* Sm2Ta2O7Cl2 (space group C2/m): r2SCAN maximum polar LO phonon wavenumber 916 1/cm
* CsH2PO4 (space group P21): r2SCAN maximum polar LO phonon wavenumber 3044 1/cm
* HfCuKS3 (space group Cmcm): r2SCAN maximum polar LO phonon wavenumber 325 1/cm
* CuMn2P2O8 (space group P-1): r2SCAN+U and HSE06 maximum polar LO phonon wavenumber 1161 1/cm